Calculated properties

Ca$_{2}$ZrTiO$_{6}$ (P4/mmm, #123), with the lattice vectors of Pb$_{2}$ZrTiO$_{6}$; MACE-MPA-0 (machine-learned potential); bulk modulus 136 GPa
HgCdC$_{2}$O$_{6}$ (R-3, #148); DFT-PBE; lattice constant a 5.067 Å; lattice constant c 16.89 Å; density 5.745 g/cm³; mean distance to the nearest neighbour 1.515 Å; shortest distance from Hg to its first shell of neighbours 2.420 Å; longest distance from Hg to its first shell of neighbours 2.420 Å
ZrNiSi$_{4}$ (P2/c, #13); DFT-PBEsol; volume 14.4 Å³ per atom
SrCaZrTiO$_{6}$ (F-43m, #216); DFT-PBEsol (remark: doubtful: it includes the strain energy of another functional's geometry); formation energy -3.26 eV per atom
TiNb2TaC4 (P2/m), +4.5% uniaxial strain along [100]; DFT (r2SCAN); longest distance from Nb to its first shell of neighbours 2.291 Å; mean transverse strain -0.943 %
Ni$_{2}$Ge (P6$_{3}$/mmc, #194), external pressure of 3 GPa; DFT-PBEsol; lattice constant a 3.958 Å; lattice constant c 4.983 Å; density 9.337 g/cm³; mean distance to the nearest neighbour 2.354 Å; shortest distance from Ge to its first shell of neighbours 2.285 Å; longest distance from Ge to its first shell of neighbours 2.602 Å [expt.: Ni2Ge (NiAs type, P63/mmc) at ambient pressure: a = 3.95, c = 5.04 Å (composition may deviate from nominal)]
CuTa (Pm-3m, #221); PET-OMat-S (machine-learned potential); formation energy 0.19 eV per atom
ZrTi$_{2}$N$_{3}$ (P-3m1, #164), +3% (0001) biaxial strain, out-of-plane dimension fixed; DFT-PBEsol; mean distance to the nearest neighbour 2.193 Å; shortest distance from Zr to its first shell of neighbours 2.270 Å; longest distance from Zr to its first shell of neighbours 2.270 Å
PbCdSSe (P6$_{3}$mc, #186), under uniaxial strain of -2.25% in the [0001] direction; DFT-PBE (remark: doubtful); mean electronic relative permittivity 8.431; long-wavelength refractive index (mean over directions) 2.904
Ni$_{4}$MgSn (P-6m2, #187), external pressure of 10 GPa; DFT-PBE; density of states within about 0.2 eV of the Fermi level 0.603 states/eV per atom
V$_{2}$OTeI$_{2}$ (P4mm, #99); MS2; density of states within about 0.2 eV of the Fermi level 0.892 states/eV per atom
BaSnTi2O6 (Pmm2); HSEsol; calculated band gap 2.93 eV